Simulation summary

cyclo[CCHCHCHCHCH]* → CHCHCHCCHCH* on Ru(10-11) / RPBE//rev-vdW-DF2 / intrinsic activation energy of the surface step, from the adsorbed reactant 1.09 eV
MoO(CH3)Cl(a) → Mo(CH3)Cl(a) + O(a) on the Mo(110) facet / r²SCAN+rVV10//rev-vdW-DF2 (remark: the same calculation in rev-vdW-DF2 missed its lab check) / intrinsic activation energy of the surface step, from the adsorbed reactant 0.31 eV